elementary step Al(CH3)3* → Al(CH3)2* + CH3* on Ru(0001) at an Al precoverage of 13.8 nm⁻², periodic surface cell of 1.02 square nanometres by optB88-vdW//rev-vdW-DF2 (remark: the same calculation in rev-vdW-DF2 missed its lab check on clean surfaces' barriers; the surface itself rearranges) => energy of the activated complex relative to the reactant in the gas phase -0.47 eV